crystal	case	theory	remark	net Ru deposition per ALD cycle at 100 °C [atoms/nm²]	net Ru deposition per ALD cycle at 200 °C [atoms/nm²]
thermal atomic layer deposition of ruthenium on Ru(0001) from alternating pulses of Ru(p-cymene)(tmm) and O₃	doses: 10 Pa for 2 s then 100 Pa for 10 s, with 5 s purges, cymene: p-cymene, tmm: trimethylenemethane	a mean-field microkinetic model on optB88-vdW//rev-vdW-DF2 (worse than guessing on published processes)	this model missed its lab check; the model has no sink for the precursor's carbon, so any that stays limits growth; no growth of Ru, with solid RuO2 favoured; that may be false, as this functional puts deposition too far uphill	0.00	0.00